With GGA-PBEsol, we obtain for a neutral missing Al atom (site 1 of 6) in GaAl₆N₃P₄ in R3m (supercell size: 42 atoms) (remark: doubtful) a net μ_spin per cell of 0.289 μB and a largest single-site spin moment (m_max) of 0.047 μB.

Calculations on a neutral missing Sc atom in ScCr₂AlO₆ in R3 (supercell size: 40 atoms) with GGA-PBEsol yield a net μ_spin per cell of 21 μB and a largest single-site spin moment (m_max) of 2.496 μB.

With TASK, we obtain for neutral interstitial Rb in RbMgIrCl₆ in P312 (supercell size: 27 atoms) a net μ_spin per cell of 1 μB and a largest single-site spin moment (m_max) of 0.255 μB.

With r²SCAN, we obtain for substitutional As on the O site (site 2 of 7) in magnesium pyrovanadate in P-1 (7.14% As-doped) a net μ_spin per cell of 1.001 μB and a largest single-site spin moment (m_max) of 0.892 μB.

Calculations on substitutional Cl on the O site (5-fold site) in orthorhombic lanthanum vanadite (1/24 substitution) with r2SCAN+D3(BJ) (remark: not the ground state) yield a net μ_spin per cell of 17 μB and a largest single-site spin moment (m_max) of 1.806 μB.

Calculations on In substituting for Sr (5-fold site) in Sr3Sn2O7 in Cmcm (1 in 6) with SOGGA (remark: doubtful) yield a net μ_spin per cell of 0.248 μB and a largest single-site spin moment (m_max) of 0.095 μB.

Calculations on substitutional In on the Ca site in rutile-type calcium chloride (1/8 substitution) with GGA-PBEsol yield a net μ_spin per cell of 0.924 μB and a largest single-site spin moment (m_max) of 0.345 μB.

With GGA-PBEsol, we obtain for substitutional Hf on the Nb site in NbVO₅ in Pnma (1/4 substitution) (remark: doubtful) a net μ_spin per cell of 0.079 μB and a largest single-site spin moment (m_max) of 0.025 μB.